ZnLi<sub>2</sub>GeO<sub>4</sub> (Pc), 600 K by r²SCAN => frequency ω at which the normalized cumulative κ<sub>L</sub> of 100 nm grains reaches 50% 72 cm-1, frequency ω at which the normalized cumulative κ<sub>L</sub> of 100 nm grains reaches 90% 176 cm-1
AlGaZnS<sub>4</sub> (I-4), 300 K by r²SCAN => frequency ω at which the normalized cumulative κ<sub>L</sub> of 100 nm grains reaches 50% 65 cm-1, frequency ω at which the normalized cumulative κ<sub>L</sub> of 100 nm grains reaches 90% 113 cm-1
t-AlF<sub>3</sub>, 300 K by r²SCAN => frequency ω at which the normalized cumulative κ<sub>L</sub> of 100 nm grains reaches 50% 108 cm-1, frequency ω at which the normalized cumulative κ<sub>L</sub> of 100 nm grains reaches 90% 433 cm-1
KAuI<sub>4</sub>O<sub>12</sub> (P1), 300 K by r²SCAN => frequency ω at which the normalized cumulative κ<sub>L</sub> of 100 nm grains reaches 50% 31 cm-1, frequency ω at which the normalized cumulative κ<sub>L</sub> of 100 nm grains reaches 90% 182 cm-1
Ca2MoO4 (Pbca), at 600 K by r2SCAN+U => frequency ω at which the normalized cumulative κ<sub>L</sub> of 100 nm grains reaches 50% 85 cm-1, frequency ω at which the normalized cumulative κ<sub>L</sub> of 100 nm grains reaches 90% 251 cm-1
Al<sub>2</sub>MnO<sub>4</sub> (Imma), 300 K by r2SCAN+U => frequency ω at which the normalized cumulative κ<sub>L</sub> of 100 nm grains reaches 50% 127 cm-1, frequency ω at which the normalized cumulative κ<sub>L</sub> of 100 nm grains reaches 90% 378 cm-1
WMo3Te2Se2S4 (P3m1), at 300 K by r2SCAN+rVV10 => frequency ω at which the normalized cumulative κ<sub>L</sub> of 100 nm grains reaches 50% 99 cm-1, frequency ω at which the normalized cumulative κ<sub>L</sub> of 100 nm grains reaches 90% 152 cm-1
SnAg<sub>2</sub>BaS<sub>4</sub> (I222), 300 K by r²SCAN => frequency ω at which the normalized cumulative κ<sub>L</sub> of 100 nm grains reaches 50% 30 cm-1, frequency ω at which the normalized cumulative κ<sub>L</sub> of 100 nm grains reaches 90% 172 cm-1
VBr<sub>3</sub> (P-1), 300 K by r2SCAN+U+rVV10 => frequency ω at which the normalized cumulative κ<sub>L</sub> of 100 nm grains reaches 50% 44 cm-1, frequency ω at which the normalized cumulative κ<sub>L</sub> of 100 nm grains reaches 90% 108 cm-1
Nb<sub>2</sub>Ca<sub>2</sub>O<sub>7</sub> (P2<sub>1</sub>), 600 K by r²SCAN => frequency ω at which the normalized cumulative κ<sub>L</sub> of 100 nm grains reaches 50% 68 cm-1, frequency ω at which the normalized cumulative κ<sub>L</sub> of 100 nm grains reaches 90% 362 cm-1
Sr2GdSbO6 (P21/c), at 600 K by r²SCAN => frequency ω at which the normalized cumulative κ<sub>L</sub> of 100 nm grains reaches 50% 65 cm-1, frequency ω at which the normalized cumulative κ<sub>L</sub> of 100 nm grains reaches 90% 224 cm-1
NiBSe<sub>3</sub> (C2/m), 300 K by r2SCAN+rVV10 => frequency ω at which the normalized cumulative κ<sub>L</sub> of 100 nm grains reaches 50% 72 cm-1, frequency ω at which the normalized cumulative κ<sub>L</sub> of 100 nm grains reaches 90% 145 cm-1
Ca<sub>2</sub>BaTe<sub>3</sub> (P-3m1), 300 K by r2SCAN+rVV10 => frequency ω at which the normalized cumulative κ<sub>L</sub> of 100 nm grains reaches 50% 60 cm-1, frequency ω at which the normalized cumulative κ<sub>L</sub> of 100 nm grains reaches 90% 95 cm-1
ZnSrSbF (P4/nmm), 300 K by r²SCAN (remark: These force constants put the top of the spectrum at 290 cm⁻¹, where frozen waves give 316, so the fit is doubtful) => frequency ω at which the normalized cumulative κ<sub>L</sub> of 100 nm grains reaches 50% 52 cm-1, frequency ω at which the normalized cumulative κ<sub>L</sub> of 100 nm grains reaches 90% 136 cm-1
V3As2O9 (P4bm), at 300 K by r2SCAN+U+rVV10 => frequency ω at which the normalized cumulative κ<sub>L</sub> of 100 nm grains reaches 50% 72 cm-1, frequency ω at which the normalized cumulative κ<sub>L</sub> of 100 nm grains reaches 90% 288 cm-1
FeKS<sub>2</sub> (C2/c), 300 K by r²SCAN => frequency ω at which the normalized cumulative κ<sub>L</sub> of 100 nm grains reaches 50% 92 cm-1, frequency ω at which the normalized cumulative κ<sub>L</sub> of 100 nm grains reaches 90% 227 cm-1